{"compound": "Ca in place of Al at the 180° domain wall on (11-20) in wurtzite AlN", "system": "the armchair inversion boundary, charge -1, one defect per 107 Å² of wall", "method": "r2SCAN+rVV10", "distance from Ca to its nearest bonded neighbour at the lowest-energy domain-wall site [angstrom]": 2.19, "Bader charge of Ca at its most stable site at the domain wall [e]": 1.41, "min. Ca bond length (preferred domain) [angstrom]": 2.19, "QB(Ca), lower-energy domain [e]": 1.41}